First-principles data

scalar-relativistic ωB97M-V run on isolated neutral Ti–Co atom pair, lowest state found, head-on (180° c.m. scattering), c.m. energies (remark: not checked against measurements) finished: distance of closest approach (at 1 eV) = 1.524 Å, distance of closest approach (at 3 eV) = 1.422 Å, distance of closest approach (at 10 eV) = 1.271 Å, distance of closest approach (at 30 eV) = 1.101 Å, distance of closest approach (at 100 eV) = 0.886 Å, distance of closest approach (at 300 eV) = 0.692 Å
DFT (r2SCAN) run on NbLiO3 in No. 161, LiNbO3-type, (01-12)[0-111] shear, other stress components relaxed finished: volume change (at 16.6% shear strain) = 2.0 %, volume change (at 17.5% shear strain) = 2.7 %, volume change (at 17.9% shear strain) = 3.4 %, volume change (at 18.4% shear strain) = 4.2 %, volume change (at 19.2% shear strain) = 6.5 %, volume change (at 21% shear strain) = 10.7 %
DFT (r2SCAN) run on SiGe (F-43m) at a substitutional Tl doping level of 7.3×10²⁰ cm⁻³ (Si-site dopant fraction x = 3.12%), long-range-ordered alloy, regularly spaced neutral dopants, constrained to the pristine r2SCAN cell, no SO coupling (remark: not checked against measurements) finished: number of free holes per dopant = 1
r2SCAN+rVV10 run on a free-standing (10-10) film of 4 cation layers cut from wurtzite (P63mc) GaN, bare (remark: not checked against measurements) finished: mean bond length of N bound to 3 cations (at the surface) = 1.86 Å, mean Bader charge of N bound to 3 cations (at the surface) = -1.54 e, mean bond length of N bound to 4 cations (at the surface) = 1.94 Å, mean Bader charge of N bound to 4 cations (at the surface) = -1.59 e
HSE06 on r2SCAN geometries run on InGaZnO4 in the amorphous phase, H atom (neighbours Zn at 1.62 Å (which has 2 O); nearest O at 2.93 and 2.94 Å; H at 1.80 Å) with the most spin in its sphere at an O vacancy holding two H (charge +1; as two H on metals; the missing O was bonded to 1 Ga and 2 Zn; nearest metals Zn at 1.7 Å, Zn at 2.6 Å, Ga at 3.5 Å, Zn at 3.5 Å and Zn at 3.5 Å) (remark: a learned potential made the glass; this form is never the stable one in HSE06) finished: net s spin on the atom (in its PAW sphere) = 0.198 electrons
DFT (r2SCAN) run on RhSi in No. 198, isolated [110] wire in vacuum, 0.86 nm in diameter,, 30 atoms/cell, cell formula Rh15Si15 finished: share of the bulk's bonds lost in the ideal cut (bonds of up to 2.98 Å) = 29 %, share of undercoordinated atoms in the ideal cut = 80 %
ωB97X-D3(BJ) run on gaseous BCl(OEt), name: chloro(ethoxo)boron finished: Hirshfeld charge on the B atom = 0.12 e, Hirshfeld charge on the Cl atom = -0.09 e, Hirshfeld charge on the ethoxo ligand = -0.04 e, Hirshfeld spin population on the B atom = 0.73, Hirshfeld spin population on the Cl atom = 0.14, Hirshfeld spin population on the ethoxo ligand = 0.13
transition-state theory on r2SCAN+rVV10 run on bare Ru(0001), reaction HfCp(NMe2)3 → Hf(C5H5)(NMe2)2* + NMe2* (HfCp(NMe2)3 = (cyclopentadienyl)tris(dimethylamido)hafnium) at a full inhibitor layer of 1,3-dimethylimidazol-2-ylidene (bound by IMe → C5H7N2* + ½ H2; 3.8 per nm²), 1.57 nm² cell, gas at 10 Pa (remark: not checked against measurements; a surface atom is drawn up, over an unknown barrier; from a constrained structure, not a true saddle; with estimated vibrations) finished: log10 of the prefactor of the reaction from the adsorbed state in s⁻¹ (250 °C) = 8.4, log10 of the rate constant of the reaction from the adsorbed state in s⁻¹ (250 °C) = -46.2
r2SCAN ΔSCF on r2SCAN+rVV10 geometries run on bare m-HfO2(001) surface, S atom (bonded to H and C, and to Hf of the surface; donating an H bond to O) of intact adsorbed EtSH, adsorbate coverage of 0.95 per nm² (remark: its lab check passed, but had no case like this; the surface is metastable, as it has a lower form; at best metastable, as a reacted form is lower) finished: core-level S 2p3/2 binding energy (from the vacuum level of the adsorbate-free surface, calibrated to one measured line) = 169.12 eV
hybrid DFT (HSE06) run on 2H-MoS2 in P63/mmc, Bi on Mo's site (remark: a charge may not be stable; this method missed its lab check) finished: lowest stable charge = -2 e
DFT-PBEsol run on m-ZrO2 (P21/c) with 12.5 cat.% Si clustered on adjacent cation sites, Zr28Si4O64 periodic cell, no epitaxial constraint, relaxed lattice finished: mean static permittivity (at fixed strain) = 20.0, lowest principal static permittivity (at fixed strain) = 17.2, middle principal static permittivity (at fixed strain) = 19.1, highest principal static permittivity (at fixed strain) = 23.7
CCSD(T)//ωB97X-D3(BJ) run on gaseous Ta(NH2)2, name: diamidotantalum (remark: not checked against measurements; a ground state's spin is unsure) finished: adiabatic ionization energy = 6.52 eV
r2SCAN+rVV10 run on methylated amorphous SiO2 (a model of SiOCH), with 2.8 Si-CH3 and 1.4 OH per nm², carrying the product of Mo(CO)6 → Mo(CO)5* + CO, H2 adsorbed, surface cell area 1.45 nm² (remark: one patch of a glass that a learned potential made; the slab may have a lower form) finished: shortest distance from the molecule's H to the surface's O = 3.05 Å, net Bader charge of the adsorbed molecule = 0.00 e
ωB97X-D3(BJ) run on gaseous Sn(acac)2⁻, doublet, anion of: bis(acetylacetonato)tin finished: Hirshfeld charge on the Sn atom = 0.38 e, least positive Hirshfeld charge on one acetylacetonato ligand = -0.89 e, most positive Hirshfeld charge on one acetylacetonato ligand = -0.49 e, Hirshfeld spin population on the Sn atom = 0.03, lowest Hirshfeld spin population on one acetylacetonato ligand = 0.02, highest Hirshfeld spin population on one acetylacetonato ligand = 0.96
r2SCAN with spin–orbit coupling + Boltzmann transport with a constant mean free path run on InAg2Y in No. 225, r2SCAN-optimized geometry (remark: not checked against measurements) finished: transverse orbital magnetoresistance Δρ/ρ (averaged over three axes, with field times mean free path at 100 T nm) = 1.4 %, transverse orbital magnetoresistance Δρ/ρ (averaged over three axes, with field times mean free path at 1000 T nm) = 52 %, longitudinal orbital magnetoresistance Δρ/ρ (averaged over three axes, with field times mean free path at 100 T nm) = 0.73 %, longitudinal orbital magnetoresistance Δρ/ρ (averaged over three axes, with field times mean free path at 1000 T nm) = 17 %
DFT (LDA) run on wurtzite-structure GaN with 4.17% of its cation sites occupied by Lu, no applied stress, one SQS realization with cell contents Ga46Lu2N48, uniformly poled (one domain) (remark: not checked against measurements) finished: piezoelectric constant e33 = 0.89 C/m², piezoelectric constant e31 = -0.47 C/m², piezoelectric constant e15 = -0.32 C/m², piezoelectric constant e31,f of a clamped film = -0.72 C/m²
PBE0-D3(BJ)//ωB97X-D3(BJ) run on the gas-phase dissociative electron attachment e⁻ + Te(SH)2 → Te(SH)⁻ + SH (remark: not checked against measurements) finished: thermochemical threshold energy at 0 K = 0.27 eV
r2SCAN+rVV10 on rescaled rev-vdW-DF2 geometries run on Nb substituting for one Ir atom at a depth of 2.2 Å in Ir(111) (remark: the same calculation in rev-vdW-DF2 missed its lab check on pure metals) finished: substitution energy (Nb taken from solid Nb, Ir returned to solid Ir) = -2.91 eV, segregation energy (from the like site 4.4 Å deep, negative if this site is favored) = -0.68 eV
ωB97M-V/SMD//B3LYP-D4 run on cleavage of the Y-O bond in Y(OH)2(H2O)-OSi(OH)3 (a model cluster for Y silicate) by aqueous HF, 1 M etchant, 3 more waters treated explicitly, bond from the metal to the incoming group forms first (remark: this method missed its lab check; includes the metal's uptake of water; the metal may hold too few waters; forms with a further bridge, which can be much lower, were left out) finished: electronic energy of the reactant complex relative to the separated reactants = -152.8 kJ/mol, electronic energy of the first transition state relative to the separated reactants (Y-F forms) = -131.5 kJ/mol, electronic energy of the first intermediate relative to the separated reactants (with the bond whole and a new group other than water on the metal) = -172.0 kJ/mol, electronic energy of the second transition state relative to the separated reactants (2 H transfers) = -124.7 kJ/mol, electronic energy of the second intermediate relative to the separated reactants (with the bond whole and a new group other than water on the metal) = -136.7 kJ/mol, electronic energy of the third transition state relative to the separated reactants (Y-O breaks) = -128.0 kJ/mol
PBEsol ΔSCF on r2SCAN+rVV10 geometries run on θ-TaN(0001), with a full layer of NH in the places of the next N, surface Ta atom (bonded to 6 N; 4.1 Å below the surface's top heavy atom; one of 12 alike) (remark: its lab check passed, but had no case like this; an idealized termination; the slab is probably too thin, so it may be 0.4 eV off; its calibration, in a metal, may not carry over) finished: core-level Ta 4f7/2 binding energy (from the Fermi level, calibrated to one measured line) = 22.86 eV
rev-vdW-DF2 run on iPr-amd adsorbed on Ni-terminated δ-Ni2Si(100) (axes b < a < c), iPr-amd: N,N'-diisopropylacetamidinate (remark: this method missed its lab check) finished: formation energy (against CH4(g), NH3(g) and H2(g)) = 4.97 eV
r2SCAN+rVV10 run on o-ZrO2 (Pca2₁, polar), film constrained in plane to the (111) net of the polar phase, biaxially strained by 0%, in its own energetically favored orientation (remark: not checked against measurements) finished: energy relative to the polar Pca21 film = 0.0 meV per formula unit
PBE0-D3(BJ)//ωB97X-D3(BJ) run on gas-phase dissociative electron attachment e⁻ + SbMe2(iPr) → SbMe2 + iPr⁻ (remark: not checked against measurements) finished: thermochemical threshold energy at 0 K = 2.55 eV
rev-vdW-DF2 run on HfCp(NMe2)3 adsorbed on bare TiN(100), molecularly adsorbed at 0.86 per nm² finished: shortest bond from adsorbate Hf to surface N = 2.33 Å